DFT results

strontium aluminum oxide SrAl4O7 (C2/c, no. 15), (111) slab
functional: r²SCAN
E_surf: 1.28 J/m²

intermetallic YAuAl (Pnma, no. 62)
functional: r²SCAN
elastic shear modulus: 51 GPa
modulus of elasticity: 131 GPa

γ-In2Se3
functional: HSE
computed minimum direct band gap: 1.95 eV
observed: band gap = 2.0 eV (γ, approximate)

Mg3ZnTe4 (I-42m)
functional: r2SCAN, of the electrons alone, at long wavelengths
RI: 2.355
birefringence magnitude: 0.001

ScHfTi2Sb2 (I4mm)
functional: GGA-PBEsol
elastic shear modulus: 54 GPa
modulus of elasticity: 140 GPa

intermetallic Li2HgTl(212) slab (P4/mmm, no. 123)
functional: r2SCAN+rVV10
E_surf: 0.73 J/m²

yttrium zirconium nitride YZr3N4 (Cmmm, no. 65)
functional: r²SCAN
atomic volume: 12.6 Å³/atom

Tl2HgSiSe4 (I-42m, no. 121)
functional: r2SCANh
computed minimum direct band gap: 1.64 eV
computed band gap with SOC: 1.41 eV
density: 7.17 g/cm³
decomposition energy (negative if stable): 9 meV/atom
observed: density = 7.39 g/cm³ (tetragonal, X-ray density)

NaAlPH (P3m1, no. 156)
functional: r2SCAN+rVV10
net spin moment: 0.00 μB per atom

silver chromium fluoride AgCrF6 (P-1, no. 2)
functional: r²SCAN
largest local moment: 1.50 Bohr magnetons
net magnetization: 0.11 T

intermetallic Rb2Mg5Ga3 (I4/mmm, no. 139)
functional: r²SCAN
density: 3.02 g/cm³
decomposition energy (negative if stable): 48 meV/atom
cohesive energy Ec: 1.94 eV atom⁻¹
density of states at the Fermi level: 0.51 per eV per atom

calcium vanadium oxide Ca4V2O9 (P-3c1, no. 165)
functional: r²SCAN
enthalpy of formation: -2.98 eV atom⁻¹